Computed values

Compound & Space group & System & Theory & Remark & Result \\
\hline
BaSrS2O6 & R-3 & on the lattice of BaSrSe2O6 & DFT (r2SCAN) & - & static relative permittivity 15.8 \\
MgZnO₂ & P-4m2, tetragonal & - & DFT (PBEsol) & - & volume per atom 11.8 Å^3/atom \\
ZrHfRu₂ & P4/mmm, tetragonal & - & PET-OMat-S (machine-learned potential) & - & Voigt–Reuss–Hill shear modulus 88.64 GPa; Hill-averaged Young's modulus 229.8 GPa; elastic constant C11 363.1 GPa; elastic constant C12 99.40 GPa; elastic constant C13 100.6 GPa; elastic constant C33 361.3 GPa \\
HfPt2S6 & C2/m & - & hybrid DFT (HSE06) & - & computed band-gap energy 1.92 eV \\
BaNi₂Cu₃ & P6/mmm, hexagonal & - & DFT (PBEsol) & - & DOS within ~0.2 eV of E_F 0.475 states/eV per atom; Voigt–Reuss–Hill shear modulus 43.33 GPa; Hill-averaged Young's modulus 114.0 GPa; elastic constant C11 135.8 GPa; elastic constant C12 72.39 GPa; elastic constant C13 83.37 GPa \\
Al₂B₅N₆P & R3m, rhombohedral & under biaxial strain of -1.5% in the (0001) plane & DFT (r2SCAN) & - & volume per atom 7.8 Å^3/atom \\
VGe & P2₁3, cubic & - & optB88-vdW & - & E_form -0.13 eV/atom \\
CrNi₂Pd & P4/mmm, tetragonal & - & DFT (PBEsol) & - & volume per atom 11.9 Å^3/atom \\
Ta₃Ir₅ & Amm2, orthorhombic & under 12 GPa & hybrid DFT (HSE06) & - & volume per atom 14.7 Å^3/atom \\
ZrTiGe2Si2 & C2/m & - & PET-OMAD-S (machine-learned potential) & without LO-TO splitting & maximum zone-center phonon frequency (no LO-TO splitting) 287 cm^-1 \\
Cd2AsI & I-42d & on the lattice of Cd2AsBr & HISS & - & wavenumber of the lowest-lying optical phonon at the Brillouin zone centre (negative if imaginary) 23.62 cm^-1 \\
Y₂CoNiIn₄ & Amm2, orthorhombic & - & DFT (PBEsol) & - & longitudinal acoustic velocity (polycrystalline average) 4.324 km s⁻¹; v_t (polycrystal) 2.276 km s⁻¹; Debye temperature (elastic) 279.2 K \\